Calculated properties

Q: What does PW6B95-D3(BJ)//ωB97X-D3(BJ) give for the product complex (PC) for WCl5 + N2H4 → W(NH2NH)Cl4 + HCl (protolysis, gas phase) (total electron spin 1/2) (remark: not checked against measurements; strong spin-orbit coupling is left out)?
A: The H − H(separated reactants) at 298 K is -67.8 kJ/mol.